- 4H-SiC, fluorine-beryllium pair (F(i)–Be(Si)), ground-state configuration in each charge state: DD-r²SCAN (remark: the pair may not be bound; not checked against measurements) lowest eigenvalue of the elastic dipole tensor in charge state -3, with the Fermi level at the VBM (positive for lattice expansion) 8.6 eV, intermediate principal value of the elastic dipole tensor (positive = expansive) for charge state -3, Fermi level at the VBM 11.2 eV, maximum eigenvalue of the elastic dipole tensor Pij for q = -3 and EF = E_VBM (positive = expansive) 21.5 eV
- α-Al2O3, silicon-carbon pair (Si(Al)–C(Al)), ground-state configuration in each charge state: r²SCAN (remark: the supercell may bias an open shell's anisotropy; not checked against measurements) lowest eigenvalue of the elastic dipole tensor in charge state +1, with the Fermi level at the VBM (positive for lattice expansion) -15.0 eV, intermediate principal value of the elastic dipole tensor (positive = expansive) for charge state +1, Fermi level at the VBM -15.0 eV, maximum eigenvalue of the elastic dipole tensor Pij for q = +1 and EF = E_VBM (positive = expansive) 9.2 eV
- monoclinic HfO2 (P2_1/c, #14), indium-fluorine pair (In(Hf)–F(O)), ground-state configuration in each charge state: r²SCAN (remark: not checked against measurements) P_min (q = 0), lowest principal value of the elastic dipole tensor Pij (P > 0 for expansion) 1.9 eV, P2 (q = 0), elastic dipole tensor eigenvalue with P1 ≤ P2 ≤ P3 (positive for expansion) 3.8 eV, largest eigenvalue of the defect force-dipole tensor at charge 0 (positive when the defect expands the lattice) 6.6 eV
- zinc-blende GaP (F-43m, #216), hydrogen-cadmium pair (H(i)–Cd(Ga)), ground-state configuration in each charge state: r²SCAN (remark: the pair may not be bound; not checked against measurements) lowest eigenvalue of the elastic dipole tensor in charge state -2, with the Fermi level at the VBM (positive for lattice expansion) 5.3 eV, intermediate principal value of the elastic dipole tensor (positive = expansive) for charge state -2, Fermi level at the VBM 7.4 eV, maximum eigenvalue of the elastic dipole tensor Pij for q = -2 and EF = E_VBM (positive = expansive) 7.6 eV
- diamond cubic Si (Fd-3m), Pt on Si's site next to S on Si's site, in its lowest form at each charge: DD-r²SCAN lowest eigenvalue of the elastic dipole tensor in charge state +1, with the Fermi level at the VBM (positive for lattice expansion) -10.8 eV, intermediate principal value of the elastic dipole tensor (positive = expansive) for charge state +1, Fermi level at the VBM -3.1 eV, maximum eigenvalue of the elastic dipole tensor Pij for q = +1 and EF = E_VBM (positive = expansive) 6.6 eV
- β-Si3N4 (P63/m), Fe on Si's site, in its lowest form at each charge: DD-r²SCAN (remark: the supercell may bias an open shell's anisotropy; not checked against measurements) lowest eigenvalue of the elastic dipole tensor in charge state -2, with the Fermi level at the VBM (positive for lattice expansion) 12.8 eV, intermediate principal value of the elastic dipole tensor (positive = expansive) for charge state -2, Fermi level at the VBM 18.7 eV, maximum eigenvalue of the elastic dipole tensor Pij for q = -2 and EF = E_VBM (positive = expansive) 22.1 eV
- monoclinic Ga2O3, vacancy-zinc pair (V(O)–Zn(Ga)), ground-state configuration in each charge state: r²SCAN (remark: not checked against measurements) lowest eigenvalue of the elastic dipole tensor in charge state +1, with the Fermi level at the VBM (positive for lattice expansion) 1.4 eV, intermediate principal value of the elastic dipole tensor (positive = expansive) for charge state +1, Fermi level at the VBM 5.9 eV, maximum eigenvalue of the elastic dipole tensor Pij for q = +1 and EF = E_VBM (positive = expansive) 7.4 eV
- m-ZrO2, silicon-scandium pair (Si(Zr)–Sc(Zr)), ground-state configuration in each charge state: DD-r²SCAN (remark: not checked against measurements) lowest eigenvalue of the elastic dipole tensor in charge state -1, with the Fermi level at the VBM (positive for lattice expansion) -8.1 eV, intermediate principal value of the elastic dipole tensor (positive = expansive) for charge state -1, Fermi level at the VBM 2.0 eV, maximum eigenvalue of the elastic dipole tensor Pij for q = -1 and EF = E_VBM (positive = expansive) 8.6 eV